Computed values

TiLiTl₂Cl₆ (P3̄m1) by DFT (r2SCAN) => maximum spin magnetic moment on a single atom 0.852 μ_B
HfVO4 (P-421m) by DFT (PBEsol) => formation energy from the elements -2.88 eV/atom
Sc₂BaTe₄O₁₂ (P1̄) by MACE-MPA-0 (machine-learned potential) (remark: without LO-TO splitting) => highest optical phonon frequency at Γ 766 cm⁻¹
PdCo₂Fe₄Mn (I4/mmm) by hybrid DFT (HSE06) => theoretical band gap 0.00 eV
CdHg3STe3 (Amm2), +2% biaxial strain in the (001) plane by DFT (r2SCAN) => distance from sulfur to the furthest atom in its first coordination sphere 2.660 Å, strain component in the direction normal to (001) -2.965 %
HgMnF₂ (C2/m), +3% equibiaxial strain in (001), other strain components zero by PBEsol+DMFT => maximum long-time d-shell magnetic moment in the paramagnetic phase 4.928 μ_B, largest instantaneous d-shell moment m_inst 4.935 μ_B
ZrTiVN3 (P3m1), +0.8% biaxial strain in the (0001) plane by DFT (r2SCAN) => density of states within about 0.2 eV of the Fermi energy 0.520 states/eV per atom, ΔE vs. the undeformed cell 1.795 meV atom⁻¹, mean in-plane stress σ∥ (positive = tensile) 3.599 GPa
SnIn₂GeTe₄ (P1) by DFT (PBEsol) => density 6.713 g/cm3, nearest-neighbor distance averaged over all atoms 3.021 Å, cell length a 8.643 Å, unit-cell edge length b 8.655 Å, c 11.48 Å
Zn₄CdS₂Se₃ (Imm2), -3% equibiaxial strain in (100), other strain components zero by PET-OMat-S (machine-learned potential) => ΔE vs. the undeformed cell 19.17 meV atom⁻¹, mean in-plane stress σ∥ (positive = tensile) -4.664 GPa
CdZn₃Pt₄Hf₄ (P1̄), ε_biax = -1.2% in the (010) plane by DFT (r2SCAN) => cell length a 4.905 Å, unit-cell edge length b 6.967 Å, c 6.833 Å, density 14.54 g/cm3, nearest-neighbor distance averaged over all atoms 2.672 Å, minimum distance from Zn to its nearest neighbors 2.585 Å
B20 CrGe, uniaxial [111] strain of +1.5%, laterally clamped by DFT (PBEsol) => nearest-neighbor distance averaged over all atoms 2.389 Å, minimum distance from Cr to its nearest neighbors 2.384 Å, distance from chromium to the furthest atom in its first coordination sphere 2.928 Å
Ni₅Fe₂Pt (Cmmm) by DFT (LDA) => magnetic moment 1.11 μ_B/atom
ZnBeSiGeAs₄ (C2), C2 site ordering by DFT (r2SCAN) => theoretical band gap 1.00 eV
AlAgSe₂ (P4̄m2), +3% equibiaxial strain in (001), other strain components zero by DFT (r2SCAN) => median of the energy distribution of optical transitions 5.635 eV, ΔE vs. the undeformed cell 16.22 meV atom⁻¹, mean in-plane stress σ∥ (positive = tensile) 3.354 GPa
TiHfGe₂O₈ (Imm2), ε_biax = -0.75% in the (001) plane by DFT (PBEsol) => ΔE vs. the undeformed cell 1.500 meV atom⁻¹, mean in-plane stress σ∥ (positive = tensile) -2.764 GPa
MoCrC₂ (P6̄m2) by hybrid DFT (HSE06) => Debye temperature ΘD from the average sound velocity 918.9 K